According to HSE06, Ca2CrSbO6 (P2_1/c, No. 14) has an optical dielectric constant of 4.00, a refractive index of 2.00, an optical birefringence of 0.008, a reflectance R (hν < Eg) of 0.111 and an αe of 13.7 Å³ per formula unit.
According to r²SCAN, PbGa2O4 (Ama2, No. 40) has an optical dielectric constant of 3.86, an ionic contribution to the dielectric constant of 14.4, a refractive index of 1.96, an optical birefringence of 0.038, a reflectance R (hν < Eg) of 0.106 and an αe of 12.4 Å³ per formula unit.
At the r2SCAN+U and PBEsol+U level, K2VF5·H2O (C2/c, No. 15) (remark: has imaginary modes) shows an optical dielectric constant of 2.17, a refractive index of 1.47, an optical birefringence of 0.041, a reflectance R (hν < Eg) of 0.037, an αe of 10.0 Å³ per formula unit and a highest polar longitudinal optical phonon frequency of 3412 cm⁻¹.
At the HSE06 level, MgSc2S4 thiospinel shows an optical dielectric constant of 5.36, a refractive index of 2.31, an optical birefringence of 0.000, a reflectance R (hν < Eg) of 0.157 and an αe of 21.4 Å³ per formula unit.
According to HSE06, Ca2ZnAsN (P2_1/m, No. 11) has an optical dielectric constant of 7.30, a refractive index of 2.70, an optical birefringence of 0.338, a reflectance R (hν < Eg) of 0.211 and an αe of 15.8 Å³ per formula unit.
According to HSE06, Ag3(PO4)2 (P2_1/c, No. 14) has an optical dielectric constant of 5.53, a refractive index of 2.35, an optical birefringence of 0.556, a reflectance R (hν < Eg) of 0.163 and an αe of 24.5 Å³ per formula unit.
At the r2SCAN+U and HSE06 level, CrCl2 (Pnnm, No. 58) shows an optical dielectric constant of 3.28, an ionic contribution to the dielectric constant of 3.23, a refractive index of 1.81, an optical birefringence of 0.128, a reflectance R (hν < Eg) of 0.083 and an αe of 7.27 Å³ per formula unit.
According to HSE06, Ba2GaTaO6 (Fm-3m) has an optical dielectric constant of 4.29, a refractive index of 2.07, an optical birefringence of 0.000, a reflectance R (hν < Eg) of 0.122 and an αe of 16.4 Å³ per formula unit.
At the r2SCAN and r2SCAN+rVV10 level, BaCa2ZnSe4 (Cmcm, No. 63) (remark: has imaginary modes) shows an optical dielectric constant of 5.40, a refractive index of 2.32, an optical birefringence of 0.045, a reflectance R (hν < Eg) of 0.159, an αe of 30.6 Å³ per formula unit and a highest polar longitudinal optical phonon frequency of 264 cm⁻¹.
According to r2SCAN+U and HSE06, CrSO4·3H2O (Cc) has an optical dielectric constant of 2.43, an ionic contribution to the dielectric constant of 3.38, a refractive index of 1.56, an optical birefringence of 0.037, a reflectance R (hν < Eg) of 0.047 and an αe of 10.7 Å³ per formula unit.
According to HSE06, CuMnO3 (P-1, No. 2) has an optical dielectric constant of 6.66, a refractive index of 2.58, an optical birefringence of 0.184, a reflectance R (hν < Eg) of 0.195 and an αe of 7.56 Å³ per formula unit.
In the lab, CaAl4O7 (C2/c) shows a refractive index of 1.64 (single crystal, approximate, 0.4% Nd) and a size of the birefringence of 0.035 (monoclinic, single crystal, at 589 nm). According to HSE06, CaAl4O7 (C2/c) has an optical dielectric constant of 2.60, a refractive index of 1.61, an optical birefringence of 0.033, a reflectance R (hν < Eg) of 0.055 and an αe of 12.4 Å³ per formula unit.
According to r2SCAN+U and HSE06, CaCo3(CO3)4 (P1, No. 1) has an optical dielectric constant of 3.03, an ionic contribution to the dielectric constant of 6.28, a refractive index of 1.74, an optical birefringence of 0.204, a reflectance R (hν < Eg) of 0.073 and an αe of 19.9 Å³ per formula unit.
According to HSE06, Ag3CuS2 (I4_1/a, No. 88) has an optical dielectric constant of 7.65, a refractive index of 2.77, an optical birefringence of 0.030, a reflectance R (hν < Eg) of 0.220 and an αe of 19.0 Å³ per formula unit.
According to r2SCAN+U and HSE06, Ba2FeO3F (P4/nmm, No. 129) has an optical dielectric constant of 3.84, an ionic contribution to the dielectric constant of 12.3, a refractive index of 1.96, an optical birefringence of 0.149, a reflectance R (hν < Eg) of 0.105 and an αe of 12.9 Å³ per formula unit.
According to HSE06, YMnFeO5 (Pbam, No. 55) has an optical dielectric constant of 5.28, a refractive index of 2.30, an optical birefringence of 0.234, a reflectance R (hν < Eg) of 0.155 and an αe of 12.4 Å³ per formula unit.
According to HSE06, pseudo-scheelite CsReO4 has an optical dielectric constant of 2.56, a refractive index of 1.60, an optical birefringence of 0.010, a reflectance R (hν < Eg) of 0.053 and an αe of 10.1 Å³ per formula unit.
According to HSE06, Ni2FeGeO6 (P1) has an optical dielectric constant of 5.88, a refractive index of 2.42, an optical birefringence of 0.314, a reflectance R (hν < Eg) of 0.173 and an αe of 14.2 Å³ per formula unit.
According to HSE06, HgCd3Se4 (Pmn21) has an optical dielectric constant of 6.69, a refractive index of 2.59, an optical birefringence of 0.021, a reflectance R (hν < Eg) of 0.196 and an αe of 35.7 Å³ per formula unit.
According to r2SCAN and HSE06, CaCuF6 (P-1, No. 2) has an optical dielectric constant of 3.25, an ionic contribution to the dielectric constant of 5.29, a refractive index of 1.80, an optical birefringence of 0.249, a reflectance R (hν < Eg) of 0.082 and an αe of 10.3 Å³ per formula unit.
At the HSE06 level, ZnAl2Te4 (I-4) shows an optical dielectric constant of 7.18, a refractive index of 2.68, an optical birefringence of 0.010, a reflectance R (hν < Eg) of 0.208 and an αe of 34.2 Å³ per formula unit.
According to r²SCAN, Mg5SeS4 (I4/mmm, No. 139) has an optical dielectric constant of 5.06, an ionic contribution to the dielectric constant of 10.7, a refractive index of 2.25, an optical birefringence of 0.004, a reflectance R (hν < Eg) of 0.148 and an αe of 25.0 Å³ per formula unit.
According to r²SCAN, Ba3Al4O9 (P-1, No. 2) has an optical dielectric constant of 2.96, an ionic contribution to the dielectric constant of 6.24, a refractive index of 1.72, an optical birefringence of 0.018, a reflectance R (hν < Eg) of 0.070 and an αe of 24.0 Å³ per formula unit.
According to r2SCAN and r2SCAN+rVV10, vacancy-ordered double perovskite Rb2TeI6 (P4/mnc, No. 128) (remark: has imaginary modes) has an optical dielectric constant of 5.30, an ionic contribution to the dielectric constant of 4.87, a refractive index of 2.30, an optical birefringence of 0.102, a reflectance R (hν < Eg) of 0.156 and an αe of 53.9 Å³ per formula unit.
At the r2SCAN+U and HSE06 level, Ba5Y8Mn4O21 (I4/m, No. 87) shows an optical dielectric constant of 4.04, an ionic contribution to the dielectric constant of 15.2, a refractive index of 2.01, an optical birefringence of 0.019, a reflectance R (hν < Eg) of 0.113 and an αe of 66.5 Å³ per formula unit.
According to r2SCAN and r2SCAN+rVV10, Tl2(C2H2O4)(C2O4) (P2_1/c, No. 14) has an optical dielectric constant of 3.27, an ionic contribution to the dielectric constant of 6.84, a refractive index of 1.81, an optical birefringence of 0.139, a reflectance R (hν < Eg) of 0.083 and an αe of 20.2 Å³ per formula unit.
At the r2SCAN and r2SCAN+rVV10 level, Bi4Te3Se3 (Cm, No. 8) shows an optical dielectric constant of 19.0, an ionic contribution to the dielectric constant of 41.9, a refractive index of 4.36, an optical birefringence of 0.928, a reflectance R (hν < Eg) of 0.393 and an αe of 65.7 Å³ per formula unit.
According to r2SCAN+rVV10 and HSE06, Ba3VS5 (Pnma, No. 62) has an optical dielectric constant of 5.45, an ionic contribution to the dielectric constant of 8.16, a refractive index of 2.33, an optical birefringence of 0.045, a reflectance R (hν < Eg) of 0.160 and an αe of 35.2 Å³ per formula unit.
According to HSE06, InAsO4·H2O (P-1, No. 2) has an optical dielectric constant of 2.99, a refractive index of 1.73, an optical birefringence of 0.033, a reflectance R (hν < Eg) of 0.072 and an αe of 9.44 Å³ per formula unit.
At the HSE06 level, TlTmSe2 (R-3m, No. 166) shows an optical dielectric constant of 7.25, a refractive index of 2.69, an optical birefringence of 0.162, a reflectance R (hν < Eg) of 0.210 and an αe of 17.9 Å³ per formula unit.
According to r2SCAN+U+rVV10 and HSE06, MnH10C8O12 (P-1, No. 2) (remark: has imaginary modes) has an optical dielectric constant of 2.85, a refractive index of 1.69, an optical birefringence of 0.406, a reflectance R (hν < Eg) of 0.065, an αe of 26.0 Å³ per formula unit and a highest polar longitudinal optical phonon frequency of 3517 cm⁻¹.
According to HSE06, SrTiGeO5 (C2/c, No. 15) has an optical dielectric constant of 3.99, a refractive index of 2.00, an optical birefringence of 0.185, a reflectance R (hν < Eg) of 0.111 and an αe of 12.2 Å³ per formula unit.